Calculated properties

Calculations on monoclinic Cu₂MgCl₆ in C2/m with rVV10 yield a lowest optical phonon at the zone centre (negative if imaginary) of -125.8 cm⁻¹.
Calculations on L12 Pd₃Ti (-2.4% (111) biaxial strain) with DFT-LDA yield a lowest optical phonon at the zone centre (negative if imaginary) of 144.8 cm⁻¹.
With DFT-LDA, we obtain for tetragonal SnZn₂Ir₄Fe in P4/mmm a lowest optical phonon at the zone centre (negative if imaginary) of 73.61 cm⁻¹.
With GGA-PBEsol, we obtain for rhombohedral UB₂C in R3̄m a lowest optical phonon at the zone centre (negative if imaginary) of 97.78 cm⁻¹.
Calculations on K2FeSe2O6 in R-3m with r²SCAN yield a lowest optical phonon at the zone centre (negative if imaginary) of -598.8 cm⁻¹.
With SevenNet-l3i5 (machine-learned potential), we obtain for ScBiTe3 in P-1 a lowest optical phonon at the zone centre (negative if imaginary) of 28.44 cm⁻¹.
Calculations on tetragonal PtCo₂Mo in P4/mmm with SevenNet-0 (machine-learned potential) yield a lowest optical phonon at the zone centre (negative if imaginary) of 42.16 cm⁻¹.
Calculations on SrFe2ZrO6 in P4/mmm with rigid-ion Morse (force field) yield a lowest optical phonon at the zone centre (negative if imaginary) of -183.4 cm⁻¹.
With PET-OMat-S (machine-learned potential), we obtain for tetragonal Ni₂ZrGe₃ in I4/mmm a lowest optical phonon at the zone centre (negative if imaginary) of 58.24 cm⁻¹.
With PET-OMat-S (machine-learned potential), we obtain for Co2TiSi2 in I4/mmm a lowest optical phonon at the zone centre (negative if imaginary) of 156.1 cm⁻¹.
With GGA-PBEsol, we obtain for NbAlN in P4/nmm a lowest optical phonon at the zone centre (negative if imaginary) of 132.1 cm⁻¹.
With MACE-MPA-0 (machine-learned potential), we obtain for LaAgS in P4/nmm a lowest optical phonon at the zone centre (negative if imaginary) of 10.42 cm⁻¹.
With MACE-MPA-0 (machine-learned potential), we obtain for monoclinic Ni₂Co₃Si₅ in C2/m a lowest optical phonon at the zone centre (negative if imaginary) of 76.03 cm⁻¹.
Calculations on orthorhombic ordered In₀.₇₅Ga₀.₂₅P₀.₇₅Sb₀.₂₅ in Amm2 with MACE-MPA-0 (machine-learned potential) yield a lowest optical phonon at the zone centre (negative if imaginary) of 49.14 cm⁻¹.
Calculations on rhombohedral Pb₅Au₂ in R3̄m with GGA-PBEsol yield a lowest optical phonon at the zone centre (negative if imaginary) of 29.04 cm⁻¹.
With SevenNet-l3i5 (machine-learned potential), we obtain for cubic Fe₇Ge in Fm3̄m a lowest optical phonon at the zone centre (negative if imaginary) of 85.33 cm⁻¹.